Simulation summary

When the reaction Al(acac)* + F* + Sn(acac)2(g) → Al(acac)2* + SnF(acac)(g) at a top Al atom (originally bonded to 2 O and 2 F) on amorphous Al₂O₃ (7.2 F nm⁻²) (1.11 nm² supercell) is calculated with ωB97M-V//r²SCAN+rVV10 (remark: not checked against measurements; crowded by its periodic images; one patch of a glass that a learned potential made; the surface is metastable, as it has a lower form), the reaction energy of the ligand uptake step is -0.34 eV.

We ran rev-vdW-DF2//r²SCAN+rVV10 on the reaction Hf* + F* + HCl(g) → HfCl* + HF(g) at a top Hf atom (originally bonded to already come out onto the surface, 6.3 Å from its site, and has 6 F) on F-covered monoclinic HfO₂(1̄11), 18.3 F atoms/nm² (restructured surface, 1.31 nm² supercell) (remark: not checked against measurements; the surface has many rebuilt forms, and lower ones may exist; the surface is metastable, as it has a lower form) and found that its reaction energy of the ligand uptake step is 0.25 eV.